DFT results

W₂CO(112̄0) surface [P3m1, #156], 8.8-Å-thick slab
functional: DFT (PBEsol)
work function: 4.62 eV

CoIrCl6, Mo substituting for Ir in a sheet, 1 in 4
functional: hybrid DFT (HSE06)
ionization energy: 7.10 eV

BeGePAs [R3m, #160], point defect S_As, doped with 25% sulfur
functional: DFT (r2SCAN)
density of states within about 0.4 eV of the Fermi level: 0.137 states/eV per atom

cesium yttrium mercury selenide (CsYHgSe₃) [Cmcm, #63], (110) surface, 8.1-Å-thick slab
functional: DFT (r2SCAN)
ionization energy: 5.39 eV